Computed values

crystal & symmetry & system & theory & remark & result \\
\hline
Si (silicon) & Fd-3m, #227 & ordered alloy with Se substituting for 1 of 16 Si atoms, neutral Si15Se cell of symmetry F-43m, in tension along [111], other stresses relaxed & r2SCAN & the structure may change to another form before the highest stress & volume change (at 15% tensile strain) 9.3 %; volume change (at 17.5% tensile strain) 11.4 %; volume change (at 18.8% tensile strain) 12.6 %; volume change (at 20% tensile strain) 13.9 % \\
Mo (molybdenum) & Im-3m, #229 & in biaxial tension in (111), equal strains in the plane, free along its normal & r2SCAN & - & volume change (at 0.8% biaxial strain) 0.8 %; volume change (at 2% biaxial strain) 2.2 %; volume change (at 4% biaxial strain) 4.6 % \\
GaAs (gallium arsenide) & F-43m, #216 & ordered alloy with P substituting for 1 of 4 As atoms, neutral Ga4As3P cell of symmetry P-43m, in shear on (111) along [11-2], other stresses relaxed & r2SCAN & - & volume change (at 42% shear strain) -4.7 %; volume change (at 45.5% shear strain) -5.6 %; volume change (at 49% shear strain) -6.7 % \\